Simulation summary

Compound & Symmetry & Functional & Result \\
\hline
MgZn3O4 & P-4m2, tetragonal & the study of doping limits (r²SCAN, against HSE06's band edges) & p-type doping limit above the VBM 0.13 eV; upper limit of the Fermi level under n-type doping, measured down from the CBM -1.68 eV \\
CuS & Pbca, orthorhombic & the study of doping limits (r²SCAN+rVV10, against HSE06's band edges) & p-type doping limit above the VBM -1.22 eV; upper limit of the Fermi level under n-type doping, measured down from the CBM 1.36 eV \\
MgAl2SiC3 & P63mc, hexagonal & the study of doping limits (r²SCAN, against HSE06's band edges) & p-type doping limit above the VBM 1.06 eV; upper limit of the Fermi level under n-type doping, measured down from the CBM 2.02 eV; doping limit (lesser of n-type and p-type) 1.06 eV \\
In3AlO6 & R-3, rhombohedral & the study of doping limits (r²SCAN, against HSE06's band edges) & p-type doping limit above the VBM 0.95 eV; upper limit of the Fermi level under n-type doping, measured down from the CBM -1.38 eV \\